DFT results

orthorhombic LaInO3 [Pnma], neutral O vacancy
functional: DFT (r2SCAN)
change of the net moment by a vacancy: 0.00 μB

monoclinic CdSc4HfAs6O24 [Cm, monoclinic], neutral Va_O
functional: DFT (r2SCAN)
change of the net moment by a vacancy: 0.00 μB

trigonal In2AlB3O9 [P-3c1, trigonal], neutral Va_O
functional: hybrid DFT (HSE06)
change of the net moment by a vacancy: 0.00 μB

TiSn4Ge3O12 [R-3], neutral Ti vacancy
functional: DFT (r2SCAN)
change of the net moment by a vacancy: 0.00 μB

RuBO3 [R-3c], neutral O vacancy
functional: DFT (r2SCAN)
change of the net moment by a vacancy: 0.00 μB

Ca4TiN4 [P-1], neutral N vacancy
functional: DFT (r2SCAN)
change of the net moment by a vacancy: 1 μB

NaLi2VO4 [I-42m], neutral O vacancy
functional: r²SCAN+U
change of the net moment by a vacancy: 0.00 μB

trigonal Al2Ca4Sb2Se3 [P-3m1, trigonal], neutral Va_Se
functional: DFT (r2SCAN)
change of the net moment by a vacancy: 0.00 μB

hexagonal Hf2ScTlN2 [P6_3/mmc, hexagonal], neutral Va_N
functional: DFT (LDA)
change of the net moment by a vacancy: 0.00 μB

monoclinic Al6Sc4CaO16 [C2/m, monoclinic], neutral Va_O
functional: DFT (r2SCAN)
change of the net moment by a vacancy: 0.00 μB

orthorhombic Mo5W8Te26 [Ama2, orthorhombic], neutral Va_Te
functional: r²SCAN+rVV10
change of the net moment by a vacancy: 0.00 μB

monoclinic In7Bi4TlS18 [Pm, monoclinic], neutral Va_S
functional: HSE06+D3
change of the net moment by a vacancy: 0.00 μB